Simulation summary

* two-atom system of uncharged Sc and Ga in free space, lowest state identified, spin-unrestricted SCF: scalar-relativistic r2SCAN net number of unpaired spins (2 Å apart) 4, net number of unpaired spins (2.2 Å apart) 4
* two-atom system of uncharged B and F in free space, lowest state identified, spin-unrestricted SCF: scalar-relativistic ωB97M-V (remark: unlike r2SCAN's) net number of unpaired spins (0.05 Å apart) 0.00, net number of unpaired spins (0.25 Å apart) 0.00, net number of unpaired spins (0.3 Å apart) 0.00
* two-atom system of uncharged Ni and Nb in free space, lowest state identified, spin-unrestricted SCF: scalar-relativistic r2SCAN net number of unpaired spins (2 Å apart) 3
* two-atom system of uncharged Ni and Te in free space, lowest state identified, spin-unrestricted SCF: scalar-relativistic CCSD(T) (remark: unlike r2SCAN's) net number of unpaired spins (0.3 Å apart) 0.00, net number of unpaired spins (1.2 Å apart) 0.00
* two-atom system of uncharged Ga and Xe in free space, lowest state identified, spin-unrestricted SCF: scalar-relativistic r2SCAN net number of unpaired spins (0.3 Å apart) 1, net number of unpaired spins (0.35 Å apart) 1, net number of unpaired spins (0.4 Å apart) 1, net number of unpaired spins (0.45 Å apart) 5, net number of unpaired spins (0.5 Å apart) 3, net number of unpaired spins (0.6 Å apart) 3
* an isolated pair of neutral H and Lu atoms, lowest electronic state found, spin-unrestricted: scalar-relativistic r2SCAN net number of unpaired spins (0.7 Å apart) 0.00, net number of unpaired spins (0.8 Å apart) 0.00, net number of unpaired spins (0.9 Å apart) 0.00, net number of unpaired spins (1 Å apart) 0.00, net number of unpaired spins (1.1 Å apart) 0.00, net number of unpaired spins (1.2 Å apart) 0.00
* an isolated pair of neutral Fe and Cs atoms, lowest electronic state found, spin-unrestricted: scalar-relativistic r2SCAN net number of unpaired spins (1.3 Å apart) 1, net number of unpaired spins (1.4 Å apart) 1, net number of unpaired spins (1.5 Å apart) 1, net number of unpaired spins (1.6 Å apart) 1, net number of unpaired spins (1.8 Å apart) 1, net number of unpaired spins (2 Å apart) 3
* two-atom system of uncharged Cu and Sb in free space, lowest state identified, spin-unrestricted SCF: scalar-relativistic LDA (remark: unlike r2SCAN's) net number of unpaired spins (0.4 Å apart) 0.00
* two-atom system of uncharged Mn and Hg in free space, lowest state identified, spin-unrestricted SCF: scalar-relativistic r2SCAN net number of unpaired spins (2.8 Å apart) 5
* two-atom system of uncharged Mn and Lu in free space, lowest state identified, spin-unrestricted SCF: scalar-relativistic r2SCAN (remark: spin-contaminated, so the true ground state's may differ) net number of unpaired spins (1.8 Å apart) 2, net number of unpaired spins (2 Å apart) 4, net number of unpaired spins (2.2 Å apart) 4
* two-atom system of uncharged Mo and Xe in free space, lowest state identified, spin-unrestricted SCF: scalar-relativistic CCSD(T) (remark: less sure, as one determinant describes the pair poorly; unlike r2SCAN's) net number of unpaired spins (2.2 Å apart) 4
* two-atom system of uncharged Co and I in free space, lowest state identified, spin-unrestricted SCF: scalar-relativistic PBE0 (remark: unlike r2SCAN's) net number of unpaired spins (0.35 Å apart) 2
* two-atom system of uncharged Cd and Hf in free space, lowest state identified, spin-unrestricted SCF: scalar-relativistic ωB97M-V (remark: unlike r2SCAN's) net number of unpaired spins (2 Å apart) 2
* an isolated pair of neutral Ag and Hf atoms, lowest electronic state found, spin-unrestricted: scalar-relativistic r2SCAN net number of unpaired spins (1.5 Å apart) 3, net number of unpaired spins (1.6 Å apart) 3, net number of unpaired spins (1.8 Å apart) 3, net number of unpaired spins (2 Å apart) 3, net number of unpaired spins (2.2 Å apart) 3
* two-atom system of uncharged Ni and Os in free space, lowest state identified, spin-unrestricted SCF: scalar-relativistic PBE0 (remark: unlike r2SCAN's) net number of unpaired spins (0.5 Å apart) 0.00, net number of unpaired spins (1.5 Å apart) 2
* two-atom system of uncharged Zr and Xe in free space, lowest state identified, spin-unrestricted SCF: scalar-relativistic r2SCAN net number of unpaired spins (0.9 Å apart) 0.00, net number of unpaired spins (1 Å apart) 2, net number of unpaired spins (1.1 Å apart) 2, net number of unpaired spins (1.2 Å apart) 0.00, net number of unpaired spins (1.3 Å apart) 2, net number of unpaired spins (1.4 Å apart) 4